{"formula": "Zr2Sn2S4Se3Te", "sg": "P3m1, no. 156", "case": "4/4 SL", "xc": "rev-vdW-DF2", "density of states within about 0.4 eV of the Fermi level [states/eV per atom]": 0.209}